{"formula": "AuF4K", "sg": "I4/mcm, No. 140", "xc": "DFT-r2SCAN", "density [g/cm³]": 5.07, "energy above competing phases [meV/atom]": -109, "cohesive energy [eV/atom]": 3.26, "measured": "density = 5.07 g/cm³ (KBrF4 type, powder, X-ray density)"}
{"formula": "AgF5Mn", "sg": "C2/c, No. 15", "xc": "DFT-r2SCAN", "density [g/cm³]": 4.29, "cohesive energy [eV/atom]": 3.76, "states at Fermi level [per eV per atom]": 0.195}
{"formula": "Br6MnV", "sg": "R-3, No. 148", "xc": "r2SCAN+U", "density [g/cm³]": 4.54}
{"formula": "diaspore-type FFeHO", "xc": "DFT-r2SCAN", "density [g/cm³]": 3.90, "energy above competing phases [meV/atom]": 49, "cohesive energy [eV/atom]": 4.28}
{"formula": "In3Zr2", "sg": "P4/m, No. 83", "xc": "DFT-r2SCAN", "density [g/cm³]": 7.90, "cohesive energy [eV/atom]": 4.14, "states at Fermi level [per eV per atom]": 0.505}
{"formula": "B5Ti2", "sg": "C2/m, No. 12", "xc": "DFT-PBE", "density [g/cm³]": 4.28, "energy above competing phases [meV/atom]": 45, "cohesive energy [eV/atom]": 6.84, "states at Fermi level [per eV per atom]": 0.13, "measured": "B5Ti2 (hexagonal, P63/mmc): density = 4.63 g/cm³ (theoretical (X-ray) density)"}
{"formula": "Ba2CoNbO6", "sg": "I4/mmm, No. 139", "xc": "r2SCAN+U", "density [g/cm³]": 6.51}
{"formula": "O3PbSn", "sg": "P-31m, No. 162", "xc": "DFT-r2SCAN", "density [g/cm³]": 5.24, "energy above competing phases [meV/atom]": 32, "cohesive energy [eV/atom]": 4.53, "measured": "O3PbSn (phase not stated): density = 8.1 g/cm³"}
{"formula": "Pt2Se2Ta11W3", "sg": "P4mm, No. 99", "xc": "r2SCAN+rVV10", "density [g/cm³]": 16.29, "energy above competing phases [meV/atom]": 50, "cohesive energy [eV/atom]": 7.84, "states at Fermi level [per eV per atom]": 0.54}
{"formula": "BaLaMn2O6", "sg": "R32", "xc": "DFT-r2SCAN", "density [g/cm³]": 6.74, "cohesive energy [eV/atom]": 5.73, "states at Fermi level [per eV per atom]": 0.106}
{"formula": "NbTe3", "sg": "Cmcm, No. 63", "xc": "rev-vdW-DF2", "density [g/cm³]": 7.48, "energy above competing phases [meV/atom]": -6, "states at Fermi level [per eV per atom]": 0.48}
{"formula": "AlRe2W", "sg": "Fm-3m, No. 225", "xc": "DFT-r2SCAN", "density [g/cm³]": 16.41, "energy above competing phases [meV/atom]": 46, "cohesive energy [eV/atom]": 6.84, "states at Fermi level [per eV per atom]": 0.46}
{"formula": "Ag2AlSiO4", "sg": "P1", "xc": "DFT-r2SCAN", "density [g/cm³]": 5.00, "cohesive energy [eV/atom]": 5.28}
{"formula": "W2N3", "sg": "R-3m", "xc": "r2SCAN+rVV10", "density [g/cm³]": 12.49, "energy above competing phases [meV/atom]": 443, "cohesive energy [eV/atom]": 6.41, "states at Fermi level [per eV per atom]": 0.33}
{"formula": "Li2Te", "sg": "P63/mmc, No. 194", "xc": "r2SCAN+D4", "density [g/cm³]": 3.42, "energy above competing phases [meV/atom]": 111, "measured": "Li2Te (fluorite, Fm-3m): density = 3.39 g/cm³ (X-ray)"}
{"formula": "HgSrTe2", "sg": "C2/m, No. 12", "xc": "r2SCAN+rVV10", "density [g/cm³]": 6.24, "energy above competing phases [meV/atom]": 135, "cohesive energy [eV/atom]": 2.89}
{"formula": "Al2MgSe4", "sg": "R-3m, No. 166", "xc": "r2SCAN+rVV10", "density [g/cm³]": 3.90, "energy above competing phases [meV/atom]": 23, "cohesive energy [eV/atom]": 4.00}
{"formula": "C3Ta5W", "sg": "P31m, No. 157", "xc": "DFT-PBE", "density [g/cm³]": 15.13, "energy above competing phases [meV/atom]": 32, "cohesive energy [eV/atom]": 8.59, "states at Fermi level [per eV per atom]": 0.36}
{"formula": "Rb3LiBe4As4", "sg": "Cm", "xc": "r2SCAN+rVV10", "density [g/cm³]": 3.35, "energy above competing phases [meV/atom]": 56, "cohesive energy [eV/atom]": 3.16}
{"formula": "La5CuCd4", "sg": "P4/mmm", "xc": "DFT-r2SCAN", "density [g/cm³]": 6.91, "energy above competing phases [meV/atom]": 16, "cohesive energy [eV/atom]": 3.10, "states at Fermi level [per eV per atom]": 0.90}
{"formula": "F3O3Tl3W", "sg": "Pc, No. 7", "xc": "r2SCAN+rVV10", "density [g/cm³]": 8.43, "energy above competing phases [meV/atom]": -29, "cohesive energy [eV/atom]": 4.76}
{"formula": "Ag3BiS3", "sg": "P2/c", "xc": "r2SCAN+rVV10", "density [g/cm³]": 6.42, "energy above competing phases [meV/atom]": 51, "cohesive energy [eV/atom]": 3.22}
{"formula": "CuNa4P2", "sg": "R-3m, No. 166", "xc": "DFT-r2SCAN", "density [g/cm³]": 2.16, "energy above competing phases [meV/atom]": 93, "cohesive energy [eV/atom]": 2.52, "states at Fermi level [per eV per atom]": 0.40}
{"formula": "MgAl2ZrN4", "sg": "R-3m", "xc": "DFT-r2SCAN", "density [g/cm³]": 4.18, "energy above competing phases [meV/atom]": 185, "cohesive energy [eV/atom]": 5.65}